Calculated properties

At the DFT (r2SCAN) level, vacancy-mediated La diffusion on the Ti sublattice in C1 N1 Ti2 (#141) (an ordered alloy) shows a Bader charge on La at the saddle point of 1.57 e, a La magnetic moment at the saddle point of 0 μB, a relaxation volume at the saddle point of 22.9 Å3, a nearest lanthanum-nitrogen distance at the transition state of 2.27 Å and a nearest lanthanum-carbon distance at the transition state of 2.33 Å.
According to binary-encounter-Bethe (BEB) theory on G0W0 levels//ωB97X-D3(BJ), gaseous PHBr (name: bromohydridophosphorus) (remark: this method missed its lab check) has a σ_max (total electron-impact ionization) of 8.61 Å².
According to r²SCAN on r²SCAN+rVV10 geometries, a Zn atom (bonded to 3 Rh of the surface) of the adsorbed product of the step ZnEt* → Zn* + Et* (earlier: ZnEt2 dissociates at its bond to Et) on bare Rh(111) (coverage 1.01 per nm²) (remark: the product may have lower forms) has a net Bader charge of the zinc atom in the ground state of 0.29 e, a q_Bader(Zn) with the core hole (hole charge included) of 0.47 e and a core-hole-induced increase in the adsorbate's Bader electron count (overestimates CT) of 0.81.
According to PBE0-D3(BJ)/SMD//B3LYP-D4, the neutral aqueous hydrolysis of Si(OH)3-F at the Si–F bond (no further explicit waters, etchant at 1 mol/L, associative path) (remark: this method missed its lab check; in ωB97M-V/SMD it lies below a neighboring minimum, so is no barrier from that side) has a free energy of the Si–O bond-forming transition state TS1 relative to the isolated reactants at 25 °C of 38.0 kJ mol⁻¹.